First-principles data

We ran r2SCAN meta-GGA on NbTa3C2 [P3m1] (fixed Ta3VC2 cell) and found that its average nearest-neighbour interatomic distance is 2.157 Å and its mean Nb-site bond distance (CN = 3) is 2.164 Å.
We ran DFT (PBEsol) on ScAlN2 [R-3m] (-2.4% biaxial strain in the (0001) plane, other dimensions held) and found that its average nearest-neighbour interatomic distance is 2.073 Å, its min. N–1NN distance is 2.045 Å and its longest N–neighbour distance in the first coordination sphere is 2.159 Å.
We ran DFT (PBEsol) on TiAu [P4/nmm] (on the lattice of TiCu) and found that its average nearest-neighbour interatomic distance is 2.564 Å and its mean Au-site bond distance (CN = 9) is 2.664 Å.
We ran DFT (PBEsol) on ZnLa [Pm-3m] (on the lattice of MgLa) and found that its average nearest-neighbour interatomic distance is 3.385 Å and its mean Zn-site bond distance (CN = 8) is 3.385 Å.
We ran r2SCAN meta-GGA on GaInAg2 [P4/mmm] (fixed Ag2InSn cell) and found that its average nearest-neighbour interatomic distance is 3.095 Å and its mean Ga-site bond distance (CN = 12) is 3.100 Å.
When cubic boron monoarsenide [F-43m] is calculated with DFT (PBEsol), the average nearest-neighbour interatomic distance is 2.070 Å, the a-axis lattice constant is 4.780 Å and the mean B-site bond distance (CN = 4) is 2.070 Å. When it is measured, a = 4.777 Å (cubic, 298 K).
When SiSn [P63mc] (+2.25% biaxial strain in the (0001) plane, other dimensions held) is calculated with r2SCAN meta-GGA, the average nearest-neighbour interatomic distance is 2.635 Å, the min. Si–1NN distance is 2.635 Å and the longest Si–neighbour distance in the first coordination sphere is 2.645 Å.
We ran DFT (PBEsol) on TiTaNb2 [P4mm] (on the lattice of TiTaW2) and found that its average nearest-neighbour interatomic distance is 2.753 Å and its first-shell ⟨d⟩ at the Nb site is 2.871 Å.
When GaBP2 [R3m] ([0001]–[1-100] shear strain: +5.4%) is calculated with DFT (PBEsol), the average nearest-neighbour interatomic distance is 2.062 Å, the min. Ga–1NN distance is 2.239 Å and the longest Ga–neighbour distance in the first coordination sphere is 2.334 Å.
We ran DFT (PBEsol) on AlBP2 [R3m] (fixed GaBP2 cell) and found that its average nearest-neighbour interatomic distance is 2.065 Å and its mean Al-site bond distance (CN = 4) is 2.276 Å.
When Al4P3As [P-4m2] (fixed Ga4P3As cell) is calculated with DFT (PBEsol), the average nearest-neighbour interatomic distance is 2.371 Å and the mean Al-site bond distance (CN = 4) is 2.378 Å.
When ZnMgO2 [P4/mmm] ([001]–[100] shear strain: +3%) is calculated with DFT (PBEsol), the average nearest-neighbour interatomic distance is 2.119 Å, the min. Mg–1NN distance is 2.119 Å and the longest Mg–neighbour distance in the first coordination sphere is 2.123 Å.
We ran DFT (PBEsol) on Cu2O [Pn-3m] (+1.5% biaxial strain in the (001) plane, other dimensions held) and found that its average nearest-neighbour interatomic distance is 1.851 Å, its min. O–1NN distance is 1.851 Å and its longest O–neighbour distance in the first coordination sphere is 1.851 Å.
We ran DFT (PBEsol) on Ru4GeSi3 [R3] (fixed Co4GeSi3 cell) and found that its average nearest-neighbour interatomic distance is 2.298 Å and its mean Ru-site bond distance (CN = 13) is 2.537 Å.
We ran DFT (PBEsol) on Cd2CaAs2 [P-3m1] (fixed CaCd2P2 cell) and found that its average nearest-neighbour interatomic distance is 2.695 Å and its mean As-site bond distance (CN = 7) is 2.782 Å.
We ran DFT (PBEsol) on AlCu2Hf [Fm-3m] (fixed TiCu2Al cell) and found that its average nearest-neighbour interatomic distance is 2.581 Å and its mean Hf-site bond distance (CN = 8) is 2.581 Å.
When GeSi2 [P3m1] (on the lattice of SnSi2) is calculated with DFT (PBEsol), the average nearest-neighbour interatomic distance is 2.501 Å and the mean Ge-site bond distance (CN = 4) is 2.526 Å.
When A15 GaMo3 (fixed Mo3Al cell) is calculated with DFT (PBEsol), the average nearest-neighbour interatomic distance is 2.533 Å and the mean Ga-site bond distance (CN = 12) is 2.751 Å.
We ran DFT (PBEsol) on NaZnAs [P4/nmm] (-2.25% biaxial strain in the (001) plane, other dimensions held) and found that its average nearest-neighbour interatomic distance is 2.696 Å, its min. As–1NN distance is 2.546 Å and its longest As–neighbour distance in the first coordination sphere is 2.546 Å.
When Hf4CN3 [Pm-3m] (fixed Ti4CN3 cell) is calculated with DFT (PBEsol), the average nearest-neighbour interatomic distance is 2.112 Å and the mean Hf-site bond distance (CN = 6) is 2.112 Å.
When SnPd3 [Pm-3m] (fixed Ni3Sn cell) is calculated with DFT (PBEsol), the average nearest-neighbour interatomic distance is 2.600 Å and the mean Pd-site bond distance (CN = 12) is 2.600 Å.
When Au2Ba [P6/mmm] (+1% biaxial strain parallel to (10-10), zero out-of-plane strain) is calculated with DFT (PBEsol), the average nearest-neighbour interatomic distance is 2.998 Å, the min. Au–1NN distance is 2.771 Å and the longest Au–neighbour distance in the first coordination sphere is 2.772 Å.
When α-trimagnesium diantimonide (ε = +2% along [11-20], all other strain components zero) is calculated with r2SCAN meta-GGA, the average nearest-neighbour interatomic distance is 2.891 Å, the min. Sb–1NN distance is 2.837 Å and the longest Sb–neighbour distance in the first coordination sphere is 3.155 Å.
We ran DFT (PBEsol) on InAl2P3 [I-4m2] (on the lattice of InAl2As3) and found that its average nearest-neighbour interatomic distance is 2.493 Å and its mean P-site bond distance (CN = 4) is 2.519 Å.